Cu6Zn (11-20) surface (#166), 3.8 Å film by DFT (PBEsol) -> DOS within ~0.2 eV of E_F 0.353 states/eV per atom
Ni2O3 (0001) surface (#167), 6.6 Å film by DFT (PBE) -> largest atomic spin magnetic moment 1.080 μB, electronic density of states at the Fermi level N(E_F) 0.262 states/eV per atom, spin polarization around the Fermi energy 54.32 %
ordered Sn0.25Ge0.25Si0.5O2 (#5), antimony incorporated on the germanium sublattice, 1 in 4 by optB88-vdW -> M_tot per cell 1 μB, largest atomic spin magnetic moment 0.315 μB
Ba3In2O6 (#139), fluorine incorporated on the oxygen sublattice (next to 1 In), 8.33% F by DFT (r2SCAN) (remark: doubtful) -> M_tot per cell 0.111 μB, largest atomic spin magnetic moment 0.017 μB